Simulation summary

* RuSn$_{2}$ (space group I4/mcm): r2SCAN meta-GGA mismatch between the filled Ru d states and palladium's 0.26 eV